When VNbCN (R3m) (-2.4% biaxial strain in the (0001) plane) is calculated with r²SCAN+rVV10, the near-Fermi-level density of states (DOS, window half-width ≈ 0.2 eV) is 0.401 states/eV per atom and the mean Fermi speed is 4.902 10⁵ m/s. We ran DFT (r2SCAN) on orthorhombic Mg3Sb2As2P2 (Cmm2, orthorhombic) (-0.5% uniaxial strain parallel to [010]) and found that its near-Fermi-level density of states (DOS, window half-width ≈ 0.2 eV) is 0.228 states/eV per atom, its ΔE vs. the undeformed cell is 0.106 meV atom⁻¹ and its σ_uniaxial (tensile > 0) is -0.188 GPa. When tetragonal Cd3Al (P4/mmm, tetragonal) (constrained to the Ga3Al lattice) is calculated with SCAN, the near-Fermi-level density of states (DOS, window half-width ≈ 0.2 eV) is 0.339 states/eV per atom. We ran DFT (PBEsol) on Pt2Al3 (P-3m1) (-2.4% biaxial strain in the (0001) plane, other dimensions held) and found that its near-Fermi-level density of states (DOS, window half-width ≈ 0.2 eV) is 0.165 states/eV per atom, its ΔE vs. the undeformed cell is 23.02 meV atom⁻¹ and its mean in-plane stress σ∥ (positive = tensile) is -10.15 GPa.